Calculated properties

We ran DFT (r2SCAN) on TiVMn [Imma] and found that its theoretical band gap is 0.00 eV.